DFT results

* bare Si(100), with buckled dimers (p(2×2)), surface Si atom (bonded to 3 Si, and to C of the adsorbate; 0.4 Å below the adsorbate-free surface's top heavy atom) beside intact adsorbed CO2, coverage 0.85 per nm²: HSE06 ΔSCF on r2SCAN+rVV10 geometries Si 2p3/2 BE (vs. E_vac of the adsorbate-free surface, one-point calibration to experiment) 104.44 eV, Si 2p3/2 chemical shift referenced to the substrate's own Si 2p3/2 line 0.15 eV
* bare NiSi(010), in the setting Pnma, whose b is the shortest axis, surface Si atom (bonded to 6 Ni, and to Si of the adsorbate; 1.4 Å below the adsorbate-free surface's top heavy atom) beside reacted SiH2 (split into SiH (on Ni and Si) and H (on Ni)), coverage 0.89 per nm²: PBEsol ΔSCF on r2SCAN+rVV10 geometries (remark: its lab check passed, but had no case like this; the thin slab distorts; the surface is metastable, as it has a lower form; other products may be lower) Si 2p3/2 core-level binding energy relative to E_F (calibrated against one experimental peak) 99.63 eV, Si 2p3/2 chemical shift referenced to the substrate's own Si 2p3/2 line -0.13 eV
* dried amorphous SiO2, with strained, exposed Si and 1.4 free OH per nm², surface Si atom (bonded to 3 O, and to O of the adsorbate; 3.0 Å below the adsorbate-free surface's top heavy atom) beside reacted acetone (inserted into a surface Si-O bond), coverage 0.69 per nm²: PBEsol ΔSCF on r2SCAN+rVV10 geometries (remark: its lab check passed, but had no case like this; one small patch, and a learned potential made the glass; the surface is metastable, as it has a lower form; other products may be lower) Si 2p3/2 BE (vs. E_vac of the adsorbate-free surface, one-point calibration to experiment) 108.54 eV, Si 2p3/2 chemical shift referenced to the substrate's own Si 2p3/2 line -0.03 eV
* adsorbate-free CoSi2(111) cut to expose an intact Si-Co-Si sandwich layer, surface Si atom (bonded to 3 Co and 3 Si, and to O of the adsorbate; 0.1 Å below the adsorbate-free surface's top heavy atom) beside intact adsorbed H2O, at a coverage of 0.91/nm²: r2SCAN ΔSCF on r2SCAN+rVV10 geometries (remark: its lab check passed, but had no case like this) Si 2p3/2 core-level binding energy relative to E_F (calibrated against one experimental peak) 99.56 eV, Si 2p3/2 chemical shift referenced to the substrate's own Si 2p3/2 line 0.17 eV, initial-state term of ΔE_B(Si 2p3/2) relative to the substrate line 0.28 eV, final-state (screening) contribution to the Si 2p3/2 binding energy shift from the substrate line -0.11 eV